Simulation summary

1T-titanium disulfide (space group P-3m1), ε_[0001] = +1%, uniaxial by rev-vdW-DF2 -> density of states within about 0.2 eV of the Fermi level 0.176 states/eV per atom, mean Fermi velocity 2.929 10⁵ m/s, energy relative to the unstrained cell 0.048 meV/atom, uniaxial stress, positive in tension 0.353 GPa
tetragonal Ag4 Sc5 Si1 (space group P4/mmm) by PBEsol (remark: doubtful: the average over energy may be far from the value at the Fermi level itself, and can even change the other way) -> density of states within about 0.2 eV of the Fermi level 0.901 states/eV per atom
Y2TiIr3 (space group P4/mmm) by PBEsol -> density of states within about 0.2 eV of the Fermi level 0.493 states/eV per atom, shear modulus (Hill average) 63.23 GPa, Young's modulus (Hill average) 168.2 GPa, elastic constant C11 248.0 GPa, elastic constant C12 100.2 GPa, elastic constant C13 128.4 GPa
Sr4GaSi3 (space group Pmm2), -0.5% uniaxial strain along [001] by PBEsol -> density of states within about 0.2 eV of the Fermi level 0.385 states/eV per atom, energy relative to the unstrained cell 0.106 meV/atom, uniaxial stress, positive in tension -0.287 GPa